Computed values

Q: What does r2SCAN+rVV10 give for a free-standing (111) film of 2 cation layers cut from polar orthorhombic (Pca21) HfO2 (polar axis c, with 4 H2O taken up on each face and 1 × (H⁺ taken off on the positive face and H⁺ added on the negative face) per 45 Å² cell) (remark: not checked against measurements)?
A: The surface formation energy (mean of both faces, relative to the crystal and free H2O at 0 K) is -0.28 J m⁻², the formation energy relative to monoclinic P21/c bulk and gas-phase H2O at 0 K is -151.8 meV per cation, the energy of the uncleaved crystal above the bulk monoclinic phase (space group P21/c) is 44.8 meV per cation and the H2O uptake energy per cell with respect to the clean slab (negative values favor uptake) is -10.563 eV.

Q: What does PBEsol on r2SCAN+rVV10 geometries give for a freestanding (011)-oriented nonpolar Pbcn Hf0.5Zr0.5O2 thin film with a thickness of 12 cation layers (indexed on a 4.9 × 5.7 × 5.2 Å cell, Hf and Zr in alternate planes, bare) (remark: not checked against measurements)?
A: The surface formation energy (mean of both faces) is 1.58 J m⁻², the energy with respect to the bulk monoclinic (P21/c) phase is 459.4 meV per cation, the energy of the uncleaved crystal above the bulk monoclinic phase (space group P21/c) is 146.2 meV per cation and the abs(E_vac(top face) − E_vac(bottom face)) is 0.37 eV.